{"formula": "tetragonal La3O4Br", "sg": "P4/mmm", "xc": "TASK", "hole mass (harmonic mean over directions) [m_e]": 1.828}
{"formula": "rhombohedral cesium azide (CsN3)", "sg": "R-3m", "xc": "DFT (LDA)", "hole mass (harmonic mean over directions) [m_e]": 1.512, "shear modulus (Hill average) [GPa]": 2.37, "Young's modulus (Hill average) [GPa]": 6.87, "elastic constant C11 [GPa]": 24.80, "elastic constant C12 [GPa]": 16.95}
{"formula": "Ba2MgO2I2", "sg": "I4/mmm", "xc": "TASK", "remark": "doubtful", "hole mass (harmonic mean over directions) [m_e]": 1.008}
{"formula": "cubic Ag4I3Cl", "sg": "Pm-3m", "xc": "DFT-r2SCAN", "hole mass (harmonic mean over directions) [m_e]": 0.415}
{"formula": "CsRbHgGeSe4", "sg": "I-4", "xc": "DFT (LDA)", "hole mass (harmonic mean over directions) [m_e]": 0.615, "highest zone-centre vibration of the computed cell [cm⁻¹]": 264.1}
{"formula": "cubic magnesium hexafluorotitanate (MgTiF6)", "sg": "Fm-3m", "xc": "GLLB-SC", "remark": "doubtful", "hole mass (harmonic mean over directions) [m_e]": 3.382}
{"formula": "rhombohedral Ca3SeO6", "sg": "R-3", "xc": "DFT-r2SCAN", "hole mass (harmonic mean over directions) [m_e]": 2.312, "highest zone-centre vibration of the computed cell [cm⁻¹]": 738.2}
{"formula": "tetragonal CaSr3S3O", "sg": "P4/mmm", "xc": "rSCAN", "hole mass (harmonic mean over directions) [m_e]": 1.078}
{"formula": "monoclinic Al4N3P", "sg": "Cm", "xc": "DFT-r2SCAN", "hole mass (harmonic mean over directions) [m_e]": 0.401, "highest zone-centre vibration of the computed cell [cm⁻¹]": 661.0}
{"formula": "NaLi2KI4", "sg": "I-42m", "xc": "mBEEF", "remark": "doubtful", "hole mass (harmonic mean over directions) [m_e]": 2.170}
{"formula": "monoclinic Ca5SeS3Te", "sg": "Cm", "xc": "rev-vdW-DF2", "hole mass (harmonic mean over directions) [m_e]": 0.480}
{"formula": "tetragonal AgRbCs4O2Te", "sg": "P4/mmm", "xc": "DFT-PBEsol", "remark": "doubtful", "hole mass (harmonic mean over directions) [m_e]": 1.546}